First-principles data

| formula | space group | system | functional | bulk modulus [GPa] |
|---|---|---|---|---|
| Co<sub>4</sub>PdPtNi<sub>6</sub> | P3m1 | (1+1) SL | EAM (force field) | 174 |